Computed values

| Compound | System | Method | Remark | Result |
|---|---|---|---|---|
| Mo(2,4-pentanedionate)2 surface species on (110)-oriented molybdenum | acac: acetylacetonate | rev-vdW-DF2 | this method missed its lab check | formation energy ΔEf with respect to solid molybdenum and gaseous CH4, H2O and H2 5.39 eV |
| cyclo[CH2CH2CH2CHCHCH](ads) on Rh(211) | - | rev-vdW-DF2 | this method missed its lab check | formation energy (reference species: CH4(g), H2(g)) 3.40 eV |
| Ru(cyclo[CH2CHCHCHCHCH])(CO)3/Ru(10-11) | - | optB88-vdW//rev-vdW-DF2 | the same calculation in rev-vdW-DF2 missed its lab check; some starts fell apart, so it may be short-lived | formation energy ΔEf with respect to solid ruthenium and gaseous CH4, H2O and H2 7.67 eV |
| NH2 adsorbed on Ir(111) with a precoverage of 3.9 NH nm⁻² | in-plane cell area 1.03 nm² | r²SCAN+rVV10//rev-vdW-DF2 | the same calculation in rev-vdW-DF2 missed its lab check on clean surfaces; the layer has a lower arrangement that the search missed; the search may have missed a lower arrangement of the layer | formation energy (reference species: NH3(g), H2(g)) -0.19 eV; adsorption energy difference from the bare surface (positive if weaker) 0.42 eV |
| F_O defect in melt-quenched amorphous InGaZnO4 (quench rate: 3 K/ps) | O site, original bond lengths Zn–O 2.02 Å, In–O 2.07 Å, Zn–O 2.10 Å, In–O 2.12 Å, EF at the CBM, referenced to ½F2 and ½O2 | r2SCAN | a learned potential made the glass; not checked against measurements; one site in one model; in a larger cell the conduction band may take its electrons; the ion has left its site, so it's more like an interstitial near a neutral vacancy | E_form, charge state -1 0.64 eV |
| CCHCHC adsorbed on Al-terminated γ-TiAl(110) | - | RPBE//rev-vdW-DF2 | the same calculation in rev-vdW-DF2 missed its lab check | formation energy (reference species: CH4(g), H2(g)) 5.36 eV |